{"formula": "tetragonal CrB", "xc": "DFT (r2SCAN)", "E_f [eV per atom]": -0.42, "measured": "CrB (Cmcm): formation enthalpy = -75.3 kJ/mol (298.15 K)"}
{"formula": "tetragonal Na3PaF8", "sg": "I4/mmm", "xc": "DFT (r2SCAN)", "E_f [eV per atom]": -3.61}